First-principles data

Task: estimate the MACE-MPA-0 (machine-learned potential) result for neutral Pt on the Ni site (site 1 of 2) in Ni6PtGe (space group P-6m2, #187) (24-atom cell, from the pure elements).
Answer: E_f 0.08 eV

Task: estimate the PET-OMat-S (machine-learned potential) result for a neutral Zn vacancy (site 1 of 4) in Hg2Zn4S3Se3 (space group P1) (24-atom cell, from the pure elements).
Answer: E_f 3.30 eV

Task: estimate the SevenNet-l3i5 (machine-learned potential) result for a neutral Cd monovacancy (next to 3 S and 1 Te) in HgCd4S3Te2 (space group Cm, #8) (30-atom cell, from the pure elements).
Answer: E_f 2.27 eV

Task: estimate the HSE result for a neutral Sc-on-Ga antisite in Sc4Ru2GaSn (space group R-3m) (32-atom cell, from the pure elements) (remark: doubtful: it includes the strain energy of another functional's geometry).
Answer: E_f 1.86 eV

Q: What does r²SCAN give for a neutral Ta vacancy (site 2 of 2) in MgTa4Rh5 (space group P4/mmm) (40-atom cell, from the pure elements)?
A: The E_f is 1.84 eV.

Q: What does HSE give for a neutral Cl monovacancy in InCdRbCl6 (space group P312, #149) (27-atom cell, from the pure elements)?
A: The E_f is 2.91 eV.

Q: What does GGA-PBEsol give for a neutral Au monovacancy (site 1 of 2) in Au2PtIrBa6 (space group R3, #146) (30-atom cell, from the pure elements)?
A: The E_f is 0.86 eV.

Task: estimate the r²SCAN+rVV10 result for a neutral Au monovacancy in AuMoTi2 (space group P4/mmm, #123) (32-atom cell, from the pure elements).
Answer: E_f 2.45 eV

Q: What does r²SCAN give for a neutral Ru vacancy (site 3 of 4) in Ru4IrNiAl6 (space group P4mm) (48-atom cell, from the pure elements) (remark: doubtful)?
A: The E_f is 1.55 eV.

Task: estimate the PET-OMat-S (machine-learned potential) result for a neutral Ca-on-Ag antisite (site 2 of 5) in Ca2Ag7Al3 (space group P2/m) (24-atom cell, from the pure elements).
Answer: E_f 0.45 eV

Q: What does MACE-MPA-0+D3(BJ) (machine-learned potential) give for a neutral O monovacancy (site 2 of 2) in ZnNaSO4F (space group C2/c, #15) (32-atom cell, from the pure elements)?
A: The E_f is 2.95 eV.

Task: estimate the GGA-PBEsol result for a neutral Mg monovacancy (site 1 of 2) in ZnCd4Mg2Se7 (space group R3m, #160) (42-atom cell, from the pure elements) (remark: doubtful).
Answer: E_f 4.88 eV

Task: estimate the r²SCAN+rVV10 result for neutral Pt on the Ni site (site 4 of 8) in Ni12Pd2PtFe (space group Pmm2, #25) (32-atom cell, from the pure elements) (remark: doubtful: it includes the strain energy of another functional's geometry).
Answer: E_f -0.25 eV

Task: estimate the HSE result for a neutral H interstitial in InGa3Al2N6 (space group C222) (24-atom cell, from the pure elements) (remark: doubtful: it includes the strain energy of another functional's geometry).
Answer: E_f 3.16 eV

Task: estimate the r²SCAN result for a neutral P monovacancy (site 6 of 8) in Al5In3P8 (space group R3m, #160) (48-atom cell, from the pure elements).
Answer: E_f 4.73 eV

Q: What does GGA-PBEsol give for a neutral Sb vacancy (site 1 of 3) in In6Ga2As5Sb3 (space group Cm) (32-atom cell, from the pure elements)?
A: The E_f is 1.94 eV.

Task: estimate the GGA-PBEsol result for a neutral La monovacancy in InPd4La2Si3 (space group P-4m2, #115) (30-atom cell, from the pure elements).
Answer: E_f 4.35 eV

Task: estimate the LDA result for a neutral Te vacancy (site 1 of 7) in Zn8SeTe7 (space group P3m1) (48-atom cell, from the pure elements) (remark: doubtful: it includes the strain energy of another functional's geometry).
Answer: E_f 3.80 eV

Q: What does MS1 give for a neutral N interstitial in Ni6In2C (space group P4/mmm) (36-atom cell, from the pure elements) (remark: doubtful: it includes the strain energy of another functional's geometry)?
A: The E_f is 2.08 eV.

Q: What does r²SCAN+SOC give for a neutral N monovacancy (site 1 of 6) in W4VTiN6 (space group Pm, #6) (24-atom cell, from the pure elements) (remark: doubtful: it includes the strain energy of another functional's geometry)?
A: The E_f is 1.50 eV.

Task: estimate the HSE result for a neutral N self-interstitial in MoCrCN (space group P-3m1, #164) (32-atom cell, from the pure elements) (remark: doubtful: it includes the strain energy of another functional's geometry).
Answer: E_f 3.32 eV

Q: What does GGA-PBEsol give for a neutral Rb self-interstitial in NiRb2Br4Cl2 (space group I4/mmm, #139) (36-atom cell, from the pure elements)?
A: The E_f is -1.93 eV.

Task: estimate the GGA-PBEsol result for neutral W on the Te site (site 1 of 4) in Mo3WS4Te4 (space group Cm, #8) (24-atom cell, from the pure elements) (remark: doubtful: it includes the strain energy of another functional's geometry).
Answer: E_f 4.51 eV

Task: estimate the r²SCAN result for a neutral Ge monovacancy in Co2CaSiGe (space group I4mm, #107) (25-atom cell, from the pure elements).
Answer: E_f 3.48 eV

Q: What does MACE-MPA-0 (machine-learned potential) give for neutral Zn on the S site (next to 3 Cr and 1 Zn) in GaZnCr4S8 (space group I-4m2, #119) (28-atom cell, from the pure elements)?
A: The E_f is 3.04 eV.

Q: What does r²SCAN+SOC give for a neutral P monovacancy (site 1 of 2) in In5N3P2 (space group R3m, #160) (30-atom cell, from the pure elements) (remark: doubtful: it includes the strain energy of another functional's geometry)?
A: The E_f is 0.73 eV.

Task: estimate the LDA result for a neutral Sr vacancy (site 2 of 2) in Sr3TaTi2O9 (space group P-3m1) (30-atom cell, from the pure elements) (remark: doubtful: it includes the strain energy of another functional's geometry).
Answer: E_f 4.59 eV

Q: What does r²SCAN give for a neutral P monovacancy in MgCaPO4F (space group C2/c, #15) (48-atom cell, from the pure elements)?
A: The E_f is 13.68 eV.

Q: What does r²SCAN+SOC give for a neutral Pt self-interstitial in Pt3Ba2 (space group C2/c, #15) (30-atom cell, Ba-rich) (remark: doubtful: it includes the strain energy of another functional's geometry)?
A: The E_f is 2.84 eV.

Task: estimate the MACE-MPA-0 (machine-learned potential) result for neutral Ag on the Ni site (next to 6 Te) in AgNi2Te3 (space group P-3m1, #164) (36-atom cell, from the pure elements).
Answer: E_f 0.56 eV

Q: What does r²SCAN+SOC give for a neutral Ga monovacancy (next to 8 Ga and 4 Hf) in Ga6ZrHf (space group P4/mmm, #123) (32-atom cell, from the pure elements) (remark: doubtful: it includes the strain energy of another functional's geometry)?
A: The E_f is 0.06 eV.

Task: estimate the OFR2 result for neutral Hf on the Cu site (13-fold site) in Cu2Ti3Hf (space group P4mm, #99) (24-atom cell, from the pure elements) (remark: doubtful: it includes the strain energy of another functional's geometry).
Answer: E_f 1.91 eV